First-principles data

formula & space group & system & functional & result \\
\hline
B2 O9 S2 & C2 & temp. 300 K & r2SCAN+rVV10 & phonon frequency below which 50% of the heat is carried 119 1/cm; phonon frequency below which 90% of the heat is carried 359 1/cm \\
As1 P1 Sn1 Zn1 & R3m & temp. 600 K & r2SCAN & 3rd-order/2nd-order force ratio in percent for thermal displacements with classical statistics 24; percentage contribution of four-phonon processes to the scattering of heat-carrying phonons 26; wave-like tunneling share of κL in percent 1 \\
Fe2 O6 Te1 & P4_2/mnm & temp. 600 K & r2SCAN+U & ω at 50% κph accumulation (100 nm grains) 108 1/cm; ω at 90% κph accumulation (100 nm grains) 278 1/cm \\
F6 Mg1 Rb4 & R-3c & temp. 300 K & r2SCAN & lattice thermal conductivity κL 0.96 W/mK; lattice thermal conductivity without isotope scattering 0.97 W/mK; lattice thermal conductivity including grain-boundary scattering (100 nm grains) 0.83 W/mK; lattice thermal diffusivity αL 0.48 mm²/s; ρc_v 2.02 MJ/(m³ K); heat-capacity-weighted phonon–phonon linewidth in per cent of frequency 5.9 \\
Cu1 La2 O12 Se4 & P2_1/c & - & r2SCAN and HSE06 & low-frequency dielectric constant 9.2 \\
CaZn2As2 & P-3m1 & - & HSE06 + SOC & thermopower of the undoped material at 600 K assuming DOS-proportional scattering 478 uV/K; thermopower of the undoped material at 900 K assuming DOS-proportional scattering 266 uV/K \\
Hf1 O5 Y2 & Cmcm & - & r2SCAN & highest polar longitudinal optical phonon frequency 771 1/cm \\
NaLiB2N2H10 & P-1 & - & r2SCAN & αe 5.00; e⁻ polaron binding energy 272 meV; effective LO phonon energy ħω_LO 51 meV \\
O2 Sn1 Zn1 & C2/m & - & r2SCAN & energy above hull (E_hull) 128 meV atom⁻¹; cohesive energy 3.99 eV atom⁻¹; crystallographic density Dx 5.87 g cm⁻³; formation energy per atom including spin-orbit coupling -1.385 eV atom⁻¹ \\
Cr1 In2 O6 V1 & R3 & - & r2SCAN+U and HSE06 & maximum longitudinal piezoelectric modulus e 1.52 C/m2; maximum longitudinal piezoelectric strain coefficient 10.6 pC/N; maximum shear piezoelectric response d_shear 20.6 pC/N; absolute hydrostatic piezoelectric constant dh 4.5 pC/N; maximum g33 over all directions 73.6 mV m/N; maximum thickness-mode electromechanical coupling coefficient k_t² 6.4 % \\
Mg4P6N12S & I-43m & - & r2SCAN & highest polar longitudinal optical phonon frequency 1176 1/cm \\
Cs2 I6 O18 Sn1 & R-3 & temp. 300 K & r2SCAN & median mean free path of heat carriers 16 nm; median velocity of the phonons responsible for heat conduction 1.8 km/s; τ_median of heat-conducting phonons 9.2 ps \\